First-principles data

We ran PBE0-D3(BJ)/SMD//B3LYP-D4 on the aqueous cleavage of the Ge-Ge bond of Ge(GeH3)(OH)F-GeH3 (a cluster model of germanium) by water (3 further explicit waters, in pure water, associative path) (remark: this method missed its lab check; in ωB97M-V/SMD it lies below a neighboring minimum, so is no barrier from that side) and found that its relative Gibbs free energy of TS1 (Ge-O bond forming and 2 H transfers, 25 °C, separated reactants set to zero) is 59.9 kJ mol⁻¹ and its Gibbs free energy of TS3 (H transfer) relative to the separated reactants at 25 °C is 121.7 kJ mol⁻¹. We ran HSE06 on r2SCAN geometries on a Zn atom (bonded to 4 O; 2.52 Å from the defect) at interstitial H (charge +1; as a hydroxyl; nearest metals Zn at 2.5 Å, Zn at 2.5 Å, Zn at 2.6 Å, Zn at 2.8 Å and Zn at 2.9 Å) in amorphous ternary oxide containing gallium and zinc in a mole ratio of 1 to 5 (remark: such values missed their lab check; a learned potential made the glass; includes a lasting rearrangement of the glass) and found that its ⁶⁷Zn NQCC (C_Q) is 27.8 MHz. When an C atom in an interstitial position near the boundary between nitrided SiO2 and 4H-SiC polar faces (5.5 Å into the amorphous SiO2 from interface 1, the Si face, (0001), of 4H-SiC against nitrided SiO2, bonded to 1 O + 1 Si at charge +2, bonded to 1 O + 2 Si at charge -1) is calculated with TASK (remark: one site in one model; one charge is only metastable; includes a wider rearrangement of the stack; the defect moves or rebonds away from this site; the same calculation in HSE06 missed its lab check), the 0/-1 CTL referenced to the 4H-SiC VBM is 3.17 eV. We ran r2SCAN-D4/SMD//B3LYP-D4 on the aqueous oxidation of the Si-Si bond of SiF3-SiF3 (a cluster model of silicon) by peracetic acid (3 more waters included explicitly, 1 mol dm⁻³ etchant, oxidation proceeds stepwise) (remark: this method missed its lab check; no saddle was found, so a constrained structure stands in for it) and found that its TS4 free energy referenced to the infinitely separated reactants (Si–O bond rupture and H transfer, 25 °C) is -13.2 kJ mol⁻¹. When the transfer of one hydrogen atom from Ni(CH2CHCH2)2* to the surface, leaving Ni(CH2CHCH2)(CH2CHCH)*, on I-modified NiSi(111) (Ni/Si-terminated, 5.2 preadsorbed I/nm²) (simulation cell of 1.16 nm² in the surface plane) is calculated with RPBE//rev-vdW-DF2 (remark: the layer rearranges into a higher form than its reference, and a lower one may exist), the transition-state energy referenced to the vapor-phase reactant is 2.90 eV and the transition-state destabilization relative to the clean surface, both energies referenced to the gas (positive = less stable) is 3.43 eV. We ran LC-ωPBE-D3(BJ)/SMD//B3LYP-D4 on Si–N bond cleavage by aqueous OH⁻ in the silicon nitride cluster model Si(OH)3-NHSiH3 (2 added explicit waters, c(etchant) = 1 mol/L, along the associative path) (remark: this method missed its lab check) and found that its Gibbs free energy of the reactant complex relative to the separated reactants at 25 °C is -16.0 kJ mol⁻¹, its G(TS1) − G(separated reactants) for Si–O formation at 25 °C is 37.1 kJ mol⁻¹, its ΔG(INT1, adduct) at 25 °C relative to separated reactants is 7.2 kJ mol⁻¹, its ΔG of TS2 vs. separated reactants (H transfer, 25 °C) is 35.2 kJ mol⁻¹, its G(INT2, adduct) − G(separated reactants) at 25 °C is 34.5 kJ mol⁻¹ and its product-complex free energy at 25 °C, referenced to the free reactants is -40.3 kJ mol⁻¹. We ran r2SCAN ΔSCF on a substitutional vanadium impurity at the Si site neighboring a C self-interstitial in 4H-carborundum (4H polytype, charge -1, on the Si site with 4 C at 1.88 to 1.89 Å and the C site with 4 Si at 1.89 Å, atom: C with 3 Si at 1.81 to 1.83 Å and 1 V at 2.01 Å, 2.0 Å from the defect) (remark: such values missed their lab check) and found that its ΔE_B(C 1s) relative to the same site in the perfect lattice is -1.37 eV, its C 1s BE shift referenced to the mean over C sites in the pristine host is -1.40 eV, its initial-state C 1s binding-energy shift with respect to the corresponding site in the pristine crystal is -1.22 eV and its final-state term of the C 1s CLS (referenced to the equivalent site in the defect-free bulk) is -0.15 eV. We ran DFT (r2SCAN) on an In atom (bonded to 6 O; 3.92 Å from the defect) at an O vacancy (charge +2; the missing O was bonded to 3 Ga; nearest metals Ga at 2.1 Å, Ga at 2.3 Å, Ga at 2.7 Å, Ga at 2.7 Å and Ga at 3.8 Å) in amorphous ternary oxide containing indium and gallium in a mole ratio of 1 to 5 (remark: such values missed their lab check, which had only other elements; a learned potential made the glass) and found that its C_Q(¹¹⁵In) is -206 MHz and its EFG asymmetry parameter η is 0.21.